{"compound": "CuGa3Nd3Ni2", "space_group": "No. 189", "method": "DFT (PBE)", "formation energy [eV per atom]": -0.51}
{"compound": "scandium niobate", "space_group": "No. 125", "method": "r2SCAN+U", "formation energy [eV per atom]": -3.42}
{"compound": "CaY2S2F4", "space_group": "I4/mmm", "method": "r2SCAN meta-GGA", "formation energy [eV per atom]": -3.65}
{"compound": "Al2GeMgO6", "space_group": "No. 146", "method": "r2SCAN meta-GGA", "formation energy [eV per atom]": -2.80}
{"compound": "CdCl3FeO", "space_group": "No. 63", "method": "r2SCAN+U", "formation energy [eV per atom]": -1.20}
{"compound": "F4HgRb2", "space_group": "No. 139", "method": "HSEsol", "formation energy [eV per atom]": -2.26}
{"compound": "cubic dicalcium germanide", "method": "r2SCAN meta-GGA", "formation energy [eV per atom]": -0.72}
{"compound": "Ga2TeSe4", "space_group": "I4/m", "method": "r2SCAN meta-GGA", "formation energy [eV per atom]": -0.51}
{"compound": "Ni2Si2U", "space_group": "No. 139", "method": "r2SCAN meta-GGA", "formation energy [eV per atom]": -0.70}
{"compound": "H5K2Y2", "space_group": "No. 166", "method": "DFT (PBE)", "formation energy [eV per atom]": -0.35}
{"compound": "LuY2O4I", "space_group": "Amm2", "method": "HSE06 hybrid DFT", "formation energy [eV per atom]": -3.37}
{"compound": "MnPd2", "space_group": "No. 71", "method": "r2SCAN meta-GGA", "formation energy [eV per atom]": -0.41}
{"compound": "BeMnPt", "space_group": "No. 189", "method": "r2SCAN meta-GGA", "formation energy [eV per atom]": -0.59}
{"compound": "CoGeNaO4", "space_group": "No. 174", "method": "r2SCAN meta-GGA", "formation energy [eV per atom]": -1.67}
{"compound": "SrSiTeO6", "space_group": "P312", "method": "r2SCAN meta-GGA", "formation energy [eV per atom]": -2.31}
{"compound": "CsCl-type lithium auride", "method": "DFT (PBE)", "formation energy [eV per atom]": -0.55}
{"compound": "LuNb3O6", "space_group": "No. 148", "method": "r2SCAN meta-GGA", "formation energy [eV per atom]": -2.85}
{"compound": "Ba2BeP2", "space_group": "No. 72", "method": "r2SCAN+rVV10", "formation energy [eV per atom]": -1.08}
{"compound": "B2EuO6Y", "space_group": "No. 225", "method": "r2SCAN meta-GGA", "formation energy [eV per atom]": -2.30}
{"compound": "Cs2PtSb2", "space_group": "Cmcm", "method": "DFT (PBE)", "formation energy [eV per atom]": -0.50}
{"compound": "BeCuP", "space_group": "No. 216", "method": "r2SCAN meta-GGA", "formation energy [eV per atom]": -0.16}
{"compound": "P3Ru", "space_group": "No. 2", "method": "r2SCAN meta-GGA", "formation energy [eV per atom]": -0.61}
{"compound": "Hf6Lu2O15", "space_group": "No. 1", "system": "ISPIN = 1", "method": "r2SCANh", "formation energy [eV per atom]": -3.83}
{"compound": "delafossite CuO2Rh", "method": "DFT (PBE)", "formation energy [eV per atom]": -0.62}